First-principles data

compound  symmetry  method  result
BaSe4SiSr  P21/m  r2SCAN+rVV10  shortest Si–Se distance 2.26 angstrom; shortest Sr–Se distance 3.15 angstrom; shortest Ba–Se distance 3.21 angstrom
TbRhZn  Pnma  r²SCAN  shortest Rh–Zn distance 2.61 angstrom; shortest Tb–Rh distance 2.90 angstrom
Al5HfPt  P4/mmm  r²SCAN  shortest Pt–Al distance 2.53 angstrom; shortest Al–Al distance 2.83 angstrom; shortest Hf–Al distance 2.87 angstrom
Br6CsMgV  C2  r2SCAN+U+rVV10  shortest V–Br distance 2.54 angstrom; shortest Mg–Br distance 2.65 angstrom; shortest Cs–Br distance 3.56 angstrom
IrMn2Ni  I-4m2  r²SCAN  shortest Mn–Ir distance 2.61 angstrom; shortest Mn–Ni distance 2.61 angstrom
Ga3MnSc2  Fmmm  r²SCAN  shortest Mn–Ga distance 2.51 angstrom; shortest Sc–Ga distance 2.97 angstrom
CdGe2Na4Se6  C2  r²SCAN  shortest Ge–Se distance 2.35 angstrom; shortest Cd–Se distance 2.81 angstrom; shortest Na–Se distance 2.93 angstrom
NbTaTiW  F-43m  r²SCAN  shortest Ta–W distance 2.81 angstrom; shortest Ti–Nb distance 2.81 angstrom; shortest Ti–Ta distance 2.81 angstrom
Ag2GdZn3  P6/mmm  r²SCAN  shortest Zn–Zn distance 2.66 angstrom; shortest Ag–Zn distance 2.70 angstrom; shortest Gd–Ag distance 3.07 angstrom
F5Ni3O  Amm2  r2SCAN+U  shortest Ni–O distance 1.91 angstrom; shortest Ni–F distance 1.98 angstrom
Hf4Al2CN  P-3m1  r²SCAN  shortest Hf–C distance 2.25 angstrom; shortest Hf–N distance 2.25 angstrom; shortest Hf–Al distance 2.94 angstrom
MoPtTi3  Cmcm  r²SCAN  shortest Ti–Mo distance 2.68 angstrom; shortest Ti–Pt distance 2.68 angstrom